Calculated properties

## α-quartz SiO2(0001) with 9.7 geminal silanols per nm², B atom (bonded to 3 Cl, and to O of the surface) of intact adsorbed BCl3, coverage 0.70 per nm²
r2SCAN on r2SCAN+rVV10 geometries results
Bader charge of B (ground state): 2.13 e
Bader charge of B (with the core hole, counting its charge): 0.86 e
adsorbate's gain of Bader electrons with the core hole (which overstates the charge transfer): 0.35

## H2 adsorbed on Ir(111) precovered with 13.6 F per nm², 1.03 nm² cell
rev-vdW-DF2 results
shortest bond from adsorbate H to surface Ir: 1.74 Å
H-H bond length within the adsorbate: 0.90 Å

## amorphous Ga-Zn oxide (Ga:Zn = 1:1), Ga atom (bonded to 5 O; 2.60 Å from the defect) at interstitial H (charge +1; as a hydroxyl; nearest metals Zn at 2.4 Å, Zn at 2.4 Å, Zn at 2.5 Å, Ga at 2.6 Å and Ga at 2.7 Å)
DFT-r2SCAN results
remark: such values missed their lab check; a learned potential made the glass; includes a lasting rearrangement of the glass
quadrupole coupling C_Q of ⁷¹Ga: -16.5 MHz
field-gradient asymmetry η: 0.22

## *CH$_{3}$Br → *CH$_{3}$ + *Br over Mo(110)
optB88-vdW//rev-vdW-DF2 results
remark: the same calculation in rev-vdW-DF2 missed its lab check
activation barrier from the adsorbed reactant: 0.32 eV
energy of the transition state relative to the gas-phase reactant: -0.61 eV

## Cl-passivated Si(111) slab, one Cl per top Si atom, with 1.7 Cl per square nanometre adsorbed on it, A = 1.15 nm² per surface cell
r2SCAN+rVV10 results
remark: a rebuilt layer, which a real surface needn't reach; this method missed its lab check on level shifts
shift of the vacuum level from the unmodified surface (against the potential deep in the slab): 0.19 eV

## substitutional N at the O site in amorphous In$_{2}$O$_{3}$, O site initially coordinated by four In (2.17, 2.18, 2.29, 2.37 Å), Fermi level at the CBM, chemical potentials from ½N$_{2}$ and ½O$_{2}$
DFT-r2SCAN results
remark: a learned potential made the glass; not checked against measurements, and a related check on crystals missed; a single hole may be bound too weakly; one site in one model
formation energy (charge 0): 4.71 eV

## S_Co in FM Co(0001) (site depth 1.9 Å)
rev-vdW-DF2 results
height of S above the clean surface's top atoms: -2.12 Å
displacement of S from the lattice site: 0.18 Å
distance from S to the nearest Co: 2.35 Å
Bader charge of S: -0.68 e
change in the slab's magnetic moment: -1.7 μB
largest displacement of a host atom: 0.05 Å

## SF6 adsorbed on bare InP(110), coverage 0.68 per nm², intact
RPBE-D3//r2SCAN+rVV10 results
remark: the same calculation in r2SCAN+rVV10 missed its lab check; at best metastable, as a reacted form is lower in r2SCAN+rVV10
adsorption energy (negative if bound): -0.19 eV

## a-InGaZnO$_{4}$ model prepared by cooling at 3 K/ps, Ga atom (bonded to 5 O; to 4 O without the defect; 2.34 Å from the defect) at interstitial H (charge +1; as a hydroxyl; nearest metals Ga at 2.3 Å, Ga at 2.4 Å, In at 2.6 Å, Ga at 3.0 Å and Ga at 3.0 Å)
LAK on r2SCAN geometries results
remark: such values missed their lab check; a learned potential made the glass
quadrupole coupling C_Q of ⁷¹Ga: 21.6 MHz

## Si(001)-(2×1):H surface, apart from the reacting sites, reaction Si2H6(g) → SiH3* + SiH3* (dissociative adsorption; SiH3 goes to the Si atom and SiH3 to the C atom) at the two atoms of one dimer (bare Si and bare C), lateral cell area of 2.36 nm²
transition-state theory on ωB97M-V//r2SCAN+rVV10 results
remark: r2SCAN+rVV10 missed its lab check on barriers
log10 of the rate of crossing the barrier in s⁻¹ (from the gas at 1 Torr, per free site, 400 °C): 1.5
log10 of the rate of crossing the barrier in s⁻¹ (from the gas at 1 Torr, per free site, 600 °C): 1.6
log10 of the rate of crossing the barrier in s⁻¹ (from the gas at 1 Torr, per free site, 800 °C): 1.7
log10 of the rate of crossing the barrier in s⁻¹ (from the gas at 1 Torr, per free site, 1000 °C): 1.7
log10 of the rate constant of crossing the barrier in s⁻¹ (from the adsorbed state, 400 °C): 7.7
log10 of the rate constant of crossing the barrier in s⁻¹ (from the adsorbed state, 600 °C): 8.6

## Cu(100) with 1.0 F per nm² on its terrace, etch step *CuF + *F → CuF2(g) (the Cu is an adatom, and takes F from the terrace), 1.01 nm² cell
rev-vdW-DF2//r2SCAN+rVV10 results
remark: not checked against measurements; a higher saddle may lie on the way
activation barrier: 0.21 eV
reverse barrier (from the adsorbed products): 0.39 eV

## hcp Ru (20$\bar{2}$5)[1$\bar{2}$10] symmetric tilt grain boundary
DFT-r2SCAN results
remark: not checked against measurements
work of separation: 5.14 J/m²

## amorphous In-Zn-O with In:Zn = 1:3, Zn atom (bonded to 4 O at 1.95 to 2.05 Å), defect-free quenched configuration #2
HSE06 on r2SCAN geometries results
remark: such values missed their lab check; a learned potential made the glass
quadrupole coupling C_Q of ⁶⁷Zn: 19.6 MHz

## amorphous In-Zn oxide (In:Zn = 1:2), O atom (bonded to 3 In and 1 Zn; 2.87 Å from the defect) at an O vacancy holding one H (charge +1; as H on metal; the missing O was bonded to 2 In and 2 Zn; nearest metals Zn at 1.9 Å, In at 2.1 Å, In at 2.3 Å, Zn at 2.9 Å and Zn at 3.5 Å)
HSE06 on r2SCAN geometries results
remark: such values missed their lab check; a learned potential made the glass; the sign means little, as η is near 1
quadrupole coupling C_Q of ¹⁷O: 2.42 MHz

## Al in Fm$\bar{3}$m, no. 225, $\mathrm{B_{i}}$, energetically preferred site, B with 6 neighboring Al
DFT-r2SCAN results
vibrational energy ħω of B in the fixed host (lowest of three modes): 70 meV
vibrational energy ħω of B in the fixed host (middle of three modes): 70 meV
vibrational energy ħω of B in the fixed host (highest of three modes): 70 meV

## Cl⁺ fragment ion production via e⁻ + PHCl → PH + Cl⁺ + 2e⁻ in the gas phase
B2GP-PLYP-D3(BJ)//ωB97X-D3(BJ) results
remark: not checked against measurements
thermochemical threshold energy at 0 K: 16.13 eV

## Si$_{4}$O$_{5}$N$_{2}$ on (001) silicon, O atom (bonded to 3 Si at 1.76 to 1.79 Å; 2.5 Å from the defect's centre; 2.3 Å into the Si from the interface) at interstitial H (charge +1; 0.9 Å into the Si from the interface) in a stack
HSE06 ΔSCF results
remark: atoms' shifts narrowly missed their lab check; one small model of the interface
core-level O 1s binding-energy shift (relative to the same atom without the defect): 2.17 eV

## Al$_{2}$O$_{3}$/GaN(0001) interface with a nearby nitrogen vacancy, 6.2 Å into the GaN from interface 2 (N-face (000$\bar{1}$) GaN against Al$_{2}$O$_{3}$), site bonded to 4 Ga
DFT-HSE06 results
remark: one site in one model
net spin moment (charge state 0): 1 μB
shortest distance across the vacancy, Ga-Ga (charge state 0): 2.88 Å
largest Hirshfeld spin of one atom, on Ga (charge state 0): 0.16 μB

## amorphous mixed oxide of indium, gallium and zinc in the atomic proportions 2:1:1, O atom (bonded to 2 In and 1 Ga at 1.81 to 2.16 Å), defect-free quenched configuration #6
DFT-r2SCAN results
remark: such values missed their lab check; a learned potential made the glass
quadrupole coupling C_Q of ¹⁷O: 2.98 MHz
field-gradient asymmetry η: 0.45

## gaseous TaFCl2⁻, doublet, anion of: dichlorofluorotantalum
B2GP-PLYP-D3(BJ)//ωB97X-D3(BJ) results
electronic energy of the quartet relative to the doublet: 0.31 eV

## BBB on Co/Si-terminated CoSi(100)
RPBE//rev-vdW-DF2 results
remark: the same calculation in rev-vdW-DF2 missed its lab check; the surface itself rearranges; an adsorbed atom has sunk below the surface
formation energy (against BH3(g) and H2(g)): -1.13 eV

## W(110) surface reaction Si(CH$_{3}$)$_{3}$(N(CH$_{3}$)$_{2}$) → Si(CH$_{3}$)$_{3}$ + N(CH$_{3}$)$_{2}$ (all species adsorbed)
optB88-vdW//rev-vdW-DF2 results
remark: not checked against measurements
reaction energy (each species adsorbed separately): -0.94 eV

## gaseous ZnEt(NH2)⁺, doublet, cation of: amido(ethyl)zinc
ωB97X-D3(BJ) results
Hirshfeld charge on the Zn atom: 0.67 e
Hirshfeld charge on the ethyl ligand: -0.03 e
Hirshfeld charge on the amido ligand: 0.37 e
Hirshfeld spin population on the Zn atom: 0.05
Hirshfeld spin population on the ethyl ligand: -0.01
Hirshfeld spin population on the amido ligand: 0.96

## beta-Si$_{3}$N$_{4}$ in P6$_{3}$/m, no. 176, $\mathrm{Zr_{Si}}$
DFT-HSE06 results
zero phonon line (hole capture at charge -1): 4.48 eV
relaxation energy (hole capture at charge -1): 0.86 eV
mean phonon energy (hole capture at charge -1): 93 meV
lower bound on the Huang Rhys factor (hole capture at charge -1): 9.2
classical barrier to nonradiative capture (hole capture at charge -1): 3.83 eV
emission peak if radiative (hole capture at charge -1): 3.62 eV